DFT results

## UNi5 (F-43m), neutral H interstitial, 24-atom cell, Ni-rich
hybrid DFT (HSE06) results
remark: doubtful: it includes the strain energy of another functional's geometry
defect formation enthalpy ΔHf: -0.11 eV

## CoRu8 (C2/m)
DFT-PBEsol results
calculated bandgap: 0.00 eV

## TiMoSn (I4/mmm), (110) surface plane, 6.7-Å-thick slab
SCAN+rVV10 results
work function Φ: 4.54 eV

## Np2Pt2In (P4/mbm)
DFT-PBEsol results
near-Fermi-level density of states (DOS, window half-width ≈ 0.2 eV): 3.137 states/eV per atom
spin polarization near EF: 80.28 %
maximum local spin moment: 3.499 μ_B

## Co4Al5Si (C2/m)
DFT-PBEsol results
V/N: 13.0 A^3/atom

## Zr6RuTe2 (P-62m)
HSE12s results
bulk modulus: 127 GPa

## RuCu (P-6m2), (11-20) surface plane, 5.2-Å-thick slab
DFT-PBEsol results
work function Φ: 4.47 eV

## GeSi11 (R3), neutral H_i, 48-site supercell, μ_Si at the Si-rich limit
hybrid DFT (HSE06) results
remark: doubtful: it includes the strain energy of another functional's geometry
defect formation enthalpy ΔHf: 1.82 eV

## MgCdS2 (Cm), (010) surface, 6.1 Å film
DFT (LDA) results
ionization energy: 5.96 eV

## niobium monoxide (Pm-3m), H_O, 1 of 12 replaced
DFT (r2SCAN) results
ΔE_sub: 5.13 eV

## filled skutterudite LaRu4As12 (Im-3), Sn substituting for As, 1 in 24
DFT-PBEsol results
near-Fermi-level density of states (DOS, window half-width ≈ 0.4 eV): 0.424 states/eV per atom

## IrSbTe (P2_13)
hybrid DFT (HSE06) results
calculated bandgap: 1.25 eV

## SrTlO2Br (P2_1/m)
DFT-PBEsol results
V/N: 24.4 A^3/atom

## YAu2Ga2 (I4/mmm), (100) surface plane, 6.0-Å-thick slab
DFT-PBEsol results
near-Fermi-level density of states (DOS, window half-width ≈ 0.2 eV): 0.658 states/eV per atom

## Sc3As2Se (Immm), (001) surface, 11.5 Å film
DFT (r2SCAN) results
specific surface energy: 1.65 J/m2

## fluorite-type AuIn2
LDA+SOC results
remark: doubtful
near-Fermi-level density of states (DOS, window half-width ≈ 0.4 eV): 0.317 states/eV per atom

## Y3Ir2NiAl3 (P-62m), (10-10) surface plane, 6.0-Å-thick slab
hybrid DFT (HSE06) results
calculated bandgap: 0.00 eV

## HfRhPdSn (F-43m), neutral Sn-on-Rh antisite, 32-atom cell, from the pure elements
DFT (r2SCAN) results
defect formation enthalpy ΔHf: 2.93 eV

## CoIn6 (P4/mmm), Pb substituting for In (site 2 of 3), 1 in 24
DFT-PBEsol results
near-Fermi-level density of states (DOS, window half-width ≈ 0.4 eV): 0.622 states/eV per atom

## La2GdAl3F18 (Immm)
hybrid DFT (HSE06) results
calculated bandgap: 9.31 eV

## D03 Fe3Ni
DFT-PBEsol results
V/N: 11.1 A^3/atom

## Ti2W2AlC3 (P6_3mc), B_C (site 1 of 3), 4.17% B substitution
DFT (r2SCAN) results
near-Fermi-level density of states (DOS, window half-width ≈ 0.4 eV): 0.266 states/eV per atom

## La2Pt3Zn2 (P2_1/m), Au_Zn, 1 of 8 replaced
hybrid DFT (HSE06) results
ΔE_sub: 0.23 eV

## HfZrAg (P4/mmm), (110) surface plane, 9.0-Å-thick slab
DFT (r2SCAN) results
work function Φ: 3.79 eV